{"compound": "fcc RuH(110) surface", "system": "11.2 Å thick film", "method": "vdW-DF3-opt2", "remark": "doubtful: it includes the strain energy of another functional's geometry", "specific surface energy [J m⁻²]": 2.6}
{"compound": "CdHg2Te3", "space_group": "Cc", "system": "(010) surface, 13.8 Å film", "method": "MACE-MPA-0 (machine-learned potential)", "specific surface energy [J m⁻²]": 0.1}
{"compound": "tetragonal MoNb2(100) surface", "space_group": "I4/mmm, tetragonal", "system": "8.0 Å thick film", "method": "LDA", "remark": "doubtful: it includes the strain energy of another functional's geometry", "specific surface energy [J m⁻²]": 3.1}
{"compound": "orthorhombic WTiB2(110) surface", "space_group": "Amm2, orthorhombic", "system": "6.6 Å thick film", "method": "WC", "remark": "doubtful: it includes the strain energy of another functional's geometry", "specific surface energy [J m⁻²]": 3.6}
{"compound": "rhombohedral SnVO2(11-20) surface", "space_group": "R-3m, rhombohedral", "system": "6.1 Å thick film", "method": "CHGNet 0.3.0 (machine-learned potential)", "specific surface energy [J m⁻²]": 0.6}
{"compound": "Ti2IrSi2", "space_group": "P4/mbm", "system": "(100) surface, 9.1 Å film", "method": "r²SCAN", "specific surface energy [J m⁻²]": 2.3}
{"compound": "marrite (PbAgAsS3)", "system": "(001) surface, 7.3 Å thick film", "method": "r²SCAN", "specific surface energy [J m⁻²]": 0.3}
{"compound": "Zr2Ti3N5", "space_group": "Immm", "system": "(010) surface, 8.8 Å film", "method": "HSE06", "remark": "doubtful: it includes the strain energy of another functional's geometry", "specific surface energy [J m⁻²]": 1.5}
{"compound": "tetragonal CuHfGe2(100) surface", "space_group": "P4/nmm, tetragonal", "system": "3.8 Å thick film", "method": "PET-OMAD-S (machine-learned potential)", "specific surface energy [J m⁻²]": 1.5}
{"compound": "orthorhombic CdUO4(010) surface", "space_group": "Cmmm, orthorhombic", "system": "14.1 Å thick film", "method": "PBEsol", "specific surface energy [J m⁻²]": 0.3}
{"compound": "hexagonal Ni2Nb(10-10) surface", "space_group": "P63/mmc, hexagonal", "system": "12.3 Å thick film", "method": "LDA", "remark": "doubtful: it includes the strain energy of another functional's geometry", "specific surface energy [J m⁻²]": 2.7}
{"compound": "cubic InAgAuCa(110) surface", "space_group": "F-43m, cubic", "system": "7.3 Å thick film", "method": "PBEsol", "specific surface energy [J m⁻²]": 0.8}
{"compound": "tetragonal LiNa2PSe4(100) surface", "space_group": "I-4, tetragonal", "system": "14.2 Å thick film", "method": "PET-OMAD-S+D3(BJ) (machine-learned potential)", "specific surface energy [J m⁻²]": 0.4}
{"compound": "orthorhombic ordered In0.5Al0.5N(100) surface", "space_group": "Pna21, orthorhombic", "system": "8.6 Å thick film", "method": "TPSS", "remark": "doubtful: it includes the strain energy of another functional's geometry", "specific surface energy [J m⁻²]": 1.7}
{"compound": "hexagonal Rh3Cr(11-20) surface", "space_group": "P-6m2, hexagonal", "system": "4.0 Å thick film", "method": "HSE03", "remark": "doubtful: it includes the strain energy of another functional's geometry", "specific surface energy [J m⁻²]": 2.5}
{"compound": "orthorhombic Au2RbAsS4(010) surface", "space_group": "I222, orthorhombic", "system": "11.8 Å thick film", "method": "HISS", "remark": "doubtful: it includes the strain energy of another functional's geometry", "specific surface energy [J m⁻²]": 0.1}